HSE06 ΔSCF on r2SCAN+rVV10 geometries gives a surface N atom (bonded to H and Si, and to Al of the adsorbate; 0.1 Å below the adsorbate-free surface's top heavy atom) beside the adsorbed product of the step N-H* + AlMe2(OiPr) → N-AlMe(OiPr)* + CH4 on α-cristobalite SiO₂(101) surface with 4.9 NH₂ groups per nm² (coverage = 0.61/nm2) (remark: its lab check passed, but had no case like this; one of several forms of this termination; the surface is metastable, as it has a lower form; the product may have lower forms) a binding energy Eb of the nitrogen 1s level with respect to the vacuum level of the surface without adsorbates (calibrated to one measured line) of 401.59 eV.
PBEsol predicts that 1L PbSnSSe (SnS-type, top Sn/S, bottom Pb/Se) (energy-minimized from a polar starting model) (remark: not checked against measurements) has a lattice period along the armchair axis of 4.311 Å, a unit-cell length along the zig-zag direction of 4.178 Å, a thickness from atomic positions (z_max − z_min) of 2.79 Å, a ferroelectric displacement of the metal atoms in the armchair direction of 0.225 Å, a 2D polarisation P∥ parallel to the layer of 182 pC/m and a vacuum-to-vacuum electrostatic potential step (top minus bottom) of -0.529 V.
transition-state theory on r2SCAN+rVV10 predicts that the reaction W-O + H2O → W-OH + H-O of one molecule with one W-O bond in vitreous WO₃ (single 1.76 Å bond picked for low TS energy, attacked W 5-fold coordinated by O, leaving O 2-fold coordinated by W, bond angle at that O 126°) (remark: not checked against measurements; a learned potential made the glass; other bonds change too; its cells are open ones, with large voids; no tunnelling or back reaction) has a log₁₀ A (pre-exponential factor A in s⁻¹, with zero-point correction, 25 °C) of 14.7, a log₁₀ A (pre-exponential factor A in s⁻¹, with zero-point correction, 400 °C) of 13.7 and a log₁₀ A (pre-exponential factor A in s⁻¹, with zero-point correction, 900 °C) of 13.4.
DD-PBE0 on HSE06 geometries predicts that Au on Si's site next to Te on Si's site in diamond cubic Si in Fd-3m (charge +1, spin 1, about C3v symmetry, nucleus: Au with 3 Si at 2.40 Å and 1 Te at 2.74 Å, part of the defect and with the most spin) (remark: transition-metal guests' couplings missed their lab check; the ground state is unsure; the orbital term is left out, and may be large) has an isotropic part of the ¹⁹⁷Au hyperfine tensor of -38.2 MHz and a ¹⁹⁷Au hyperfine anisotropy parameter (A∥ − a_iso)/2 of -10.4 MHz.
harmonic transition-state theory on rev-vdW-DF2 predicts that the reaction Al(acac)Cl* → AlCl* + acac* on Al-terminated Ni2Al3(10-11) (acac: acetylacetonate) (remark: this method missed its lab check on barriers; no saddle was found on the path) has a log10(kf/s⁻¹) at 200 °C of 2.5, a log10(kf/s⁻¹) at 300 °C of 4.6, a log10(kf/s⁻¹) at 400 °C of 6.1 and a log10 of the backward rate constant in site⁻¹ s⁻¹ at 300 °C and unit coverages of 5.7.
RPBE on rescaled r2SCAN geometries gives a freestanding 1.2 nm thick membrane with (101̄0) surface orientation, made of hexagonal NbSi₂ in P6₂22, no. 180 (17 atomic layers, symmetric Si termination, as-cut d12 = 0.66 Å to the subsurface Si layer, T = 300 K, I ∥ [0001]) (remark: not checked against measurements) a width-normalized ballistic conductance at ΔEF = -0.2 eV of 3.40 G₀/nm, a width-normalized ballistic conductance at ΔEF = -0.1 eV of 4.11 G₀/nm, a width-normalized ballistic conductance at ΔEF = +0.1 eV of 4.86 G₀/nm and a width-normalized ballistic conductance at ΔEF = +0.2 eV of 3.37 G₀/nm.
r2SCAN+rVV10 predicts that a 2-atom Bi cluster on the bare, p(2×2)-reconstructed Ge(100) surface with buckled dimers (most favorable adsorption geometry found, cluster unreacted with the surface) (remark: this method missed its lab check) has a mean adsorption energy per atom relative to free atoms (positive = exothermic) of 2.99 eV.
HSE06 ΔSCF predicts that a Ga atom (bonded to 5 O at 1.86 to 2.04 Å; 2.8 Å from the defect's centre; 1.0 Å into the amorphous InGa3Zn2O8 from the interface) at interstitial O (charge 0; 0.9 Å into the amorphous InGa3Zn2O8 from the interface) in a stack of non-crystalline Al₂O₃ layer over a non-crystalline InGa₃Zn₂O₈ underlayer (remark: atoms' shifts narrowly missed their lab check; one small model of the interface) has a Ga 2p core-electron binding energy shift (ΔCEBE), zeroed at the interior average of the amorphous InGa₃Zn₂O₈ film without the defect of 0.36 eV.
r2SCAN+rVV10 predicts that the ligand transfer F* + AlH(CH3)2 → H* + AlF(CH3)2, which hands H to a top In atom (originally bonded to 6 F) on InF3(01-12) (1.17 nm² cell) (remark: not checked against measurements) has a binding energy of the reactant on the surface before reaction (negative if bound) of -2.47 eV, a ΔE_rxn (separated reactants → separated products) of -0.66 eV, an energy of the adsorbed products relative to the separated reactants, before desorption of -2.58 eV and an E_des of the gaseous product of 1.93 eV.
HSE06 predicts that P on Si's site next to Sc on Si's site in 4H-SiC in P63mc (in its lowest form at each charge) (remark: not checked against measurements) has an ε(+1/0) − E_VBM at ΔV/V = -1.5% (hydrostatic) of 0.191 eV, an ε(+1/0) − E_VBM at ΔV/V = +1.5% (hydrostatic) of 0.167 eV, a (+1/0) charge transition level above the VBM at -2% biaxial strain in the (001) plane of 0.137 eV, a (+1/0) charge transition level above the VBM at +2% biaxial strain in the (001) plane of 0.054 eV, a CTL (+1/0) from the valence band edge at -1% strain, [100] uniaxial loading, most favourable orientation of 0.126 eV and a CTL (+1/0) from the valence band edge at +1% strain, [100] uniaxial loading, most favourable orientation of 0.136 eV.
r2SCAN molecular dynamics predicts that the recoil ejection of Pd from the surface of bare Pd(100) (kick along the outward normal to the Pd atom, which has 8 Pd-Pd bonds to the surface and is outermost, 1.21 nm² cell at 0 K, one trajectory after a recoil of 5.426 eV) has a perpendicular kinetic energy E⊥ of Pd at 172.54 fs of 0.72 eV and a perpendicular kinetic energy E⊥ of Pd at 220.54 fs of 0.49 eV.
LDA on r2SCAN+rVV10 geometries predicts that a freestanding nanosheet of polar Pmn2_1-phase HfO₂ with (011) faces and 5 cation layers (planes indexed using lattice constants 3.4, 5.1, 3.8 Å, surface oxygen replaced by NH, 2 on each face of the 43 Å² cell) (remark: not checked against measurements; it may have no barrier to the lower form; sensitive to the arrangement of H; only metastable) has a vacuum level difference between the polar faces (positive minus negative) of -1.95 eV.
optB88-vdW//rev-vdW-DF2 gives loss of C₂H₅ from adsorbed Al(C₂H₅)₃, giving Al(C₂H₅)₂* and C₂H₅*, on Al-terminated Al₃Ti(110) already carrying 2.9 CH₃CH(CH₃)O per nm² (A = 1.4 nm²) (remark: the same calculation in rev-vdW-DF2 missed its lab check on clean surfaces' barriers; the layer rearranges into a lower form than its reference; any barrier to entering the layer is left out) a transition-state energy relative to the gas-phase reactant of -0.89 eV.
HSE06 on r2SCAN geometries gives a Ga atom (neighbours O at 1.84, 1.88, 2.05 and 2.08 Å; H at 1.63 Å; nearest metal Zn at 2.89 Å; 1.63 Å from the defect) at an O vacancy holding two H (charge 0; as two H on metals; the missing O was bonded to 2 Ga and 2 Zn; nearest metals Zn at 1.9 Å, Ga at 2.0 Å, Ga at 2.1 Å, Zn at 2.4 Å and Zn at 3.4 Å) in non-crystalline In–Ga–Zn oxide with [In]:[Ga]:[Zn] = 1:3:2 (remark: such values missed their lab check; a learned potential made the glass) a quadrupole interaction constant C_Q of the ⁷¹Ga nucleus of 17.2 MHz and an EFG tensor asymmetry of 0.10.
RPBE//r2SCAN+rVV10 predicts that the etch step (*N)SiF3 + Cl(g) → *N• + SiClF3(g) (Cl• breaking the last Si-N back bond, from the Si side; once the site has reacted with 2 HF) on amorphous Si3N4 with 4.3 F and 4.3 NH per nm² (at a site where one Si atom starts bonded to F at 1.57, F at 1.58, F at 1.58, N at 1.67 Å, 1.16 nm² cell) (remark: r2SCAN+rVV10 missed its lab check on barriers; a higher saddle may lie on the way; its edge-sharing tetrahedra may be unusually reactive; one patch of a glass that a learned potential made; one site of one small amorphous model; semilocal DFT tends to lower or remove radicals' barriers; the product is barely a minimum; the surface is metastable, as it has a lower form) has an energy barrier of the back reaction from the adsorbed products of 0.09 eV.
r2SCAN predicts that a Ga atom (neighbours O at 1.88, 1.90, 1.94, 1.95 and 1.96 Å; nearest metal Ga at 2.91 Å; 2.62 Å from the defect) at interstitial H (charge +1; as a hydroxyl; nearest metals Ga at 2.3 Å, Ga at 2.5 Å, Ga at 2.6 Å, Ga at 2.7 Å and Ga at 2.9 Å) in In-Ga-O in the amorphous phase (In:Ga at. ratio 1:5) (remark: not checked against measurements; a learned potential made the glass; without the cell's charged background, about 0.2 eV higher per unit of positive charge; with the core hole its sign may differ) has an initial-state Ga 1s core-level shift (CLS) from the mean Ga binding energy in the defect-free film of 0.18 eV and a ΔEB(Ga 1s, initial state) with respect to the same site in the defect-free cell of 0.38 eV.